First-principles data

When La6Al2O [Fm-3m] is calculated with GGA-PBEsol (remark: without LO-TO splitting), the highest-frequency Γ mode without LO–TO splitting is 280 cm^-1.